Simulation summary

Task: estimate the DFT (PBEsol) result for tetragonal Ba2AlAgO4 (P4/mmm, #123).
Answer: elastic tensor component C33 167.5 GPa, elastic tensor component C44 26.67 GPa, Poisson's ratio ν_H in the Hill approximation 0.315, polycrystalline longitudinal elastic wave velocity v_l 4.984 km/s, shear sound speed (polycrystalline) 2.591 km/s and Debye temperature Θ_D from the average sound velocity 347.3 K

Task: estimate the WC result for cubic Rh7Cd (Fm-3m, #225).
Answer: N(E) within ~0.2 eV of E_F 1.250 states/eV per atom

Q: What does SCAN+rVV10 give for tetragonal Al4Ni3Ag (P-4m2, #115) (uniaxial strain ∥ [001]: +1.6%, transverse dimensions constant)?
A: The calculated electronic band gap is 0.00 eV.

Q: What does HSE06 hybrid DFT give for cubic Na4HF3 (Pm-3m, #221)?
A: The theoretical density is 2.440 g/cm^3, the mean nearest-neighbor separation is 2.337 Å, the lattice parameter a is 4.673 Å and the avg. NN distance at the Na site (6 neighbors) is 2.337 Å.